Formula, System, Functional, Remark, Shortest Ti–N bond [angstrom], Maximum Ti–N bond length [angstrom], Ti(surface)-N(adsorbate) bond distance [angstrom]
pristine TiN(100), "surface Ti atom (bonded to 5 N, and to N of the adsorbate; 0.1 Å below the adsorbate-free surface's top heavy atom) beside intact adsorbed trisilylamine, surface coverage 0.86 nm⁻²", r2SCAN+rVV10, "at best metastable, as a reacted form is lower", 2.02, 2.25, 2.41